| Compound | System | Method | Remark | Result |
|---|---|---|---|---|
| a-SiO<sub>2</sub> (4.1 OH/nm²) | band of the skeletal bend at Si bonded to C and three O (mixed with the antisymmetric Si-O stretch of O bonded to C and Si; one mode per cell) at the reacting site after the step O-H* + Si(nPr)(OMe)3 → O-Si(nPr)(OMe)2* + MeOH, 1.5 nm² cell | rev-vdW-DF2 | not checked against measurements; one small patch, and a learned potential made the glass; the product may have lower forms | IR intensity per cell with the field normal to the surface 0.0 km/mol |
| Si(100)-(2×1), with one H on each dimer atom | band of the antisymmetric C-H stretch of CH3 bonded to C (2 modes per cell) at the reacting site after the step Si-H* + Hf(NEtMe)4 → Si-NEtMe* + HfH(NEtMe)3, 1.2 nm² cell | PBEsol | not checked against measurements; the product may have lower forms; rough, from few k-points | IR band intensity per simulation cell (sum over both field directions parallel to the surface) 40 km/mol |